TiN
functional: r2SCAN
elastic constant C44: 175.2 GPa
Poisson's ratio (Hill average): 0.226
longitudinal speed of sound in a polycrystal: 10.18 km/s
transverse speed of sound in a polycrystal: 6.057 km/s
elastic Debye temperature: 941.8 K
measured: C44 170 GPa (cubic), Poisson's ratio 0.25, longitudinal speed of sound 9.4 km/s (Brillouin scattering), transverse speed of sound 5.72 km/s (Brillouin scattering), Debye temperature 636 K (rock-salt (B1))

Mn3Cd2MgTe6 (space group P4/mmm, no. 123), external pressure of 2 GPa
functional: LDA
net magnetic moment: 1.13 μB/atom

Ac3Si (space group P63/mmc)
functional: PET-OMat-S (machine-learned potential)
bulk modulus: 38 GPa

WS3 (space group P6/mmm, no. 191)
functional: WC
calculated band gap: 0.00 eV

Sn2GeSiO8 (space group Cmm2, no. 35)
functional: rigid-ion Morse (force field)
volume: 10.4 Å³/atom

ScYN2 (space group P4/mmm, no. 123)
functional: MACE-MPA-0 (machine-learned potential)
bulk modulus: 184 GPa

GeMoO3, two-dimensional crystal
functional: PBE
calculated band gap: 0.00 eV

Sn2Ag3Ni3 (space group Pmm2, no. 25)
functional: MACE-MPA-0 (machine-learned potential)
shear modulus (Hill average): 29.82 GPa
Young's modulus (Hill average): 81.33 GPa